Computed values

r2SCAN+rVV10 run on monoclinic C₇H₆FNO (P2₁/c, no. 14) finished: average atomic basin volume of carbon from Bader analysis = 9.9 Å3, average atomic basin volume of hydrogen from Bader analysis = 5.1 Å3, average atomic basin volume of oxygen from Bader analysis = 17.5 Å3, average atomic basin volume of nitrogen from Bader analysis = 17.4 Å3, average atomic basin volume of fluorine from Bader analysis = 16.7 Å3
HSE06 run on orthorhombic WO(PO₄) (Pna2₁, no. 33) finished: largest unsigned sphere-projected magnetic moment among tungsten sites = 0.39 μ_B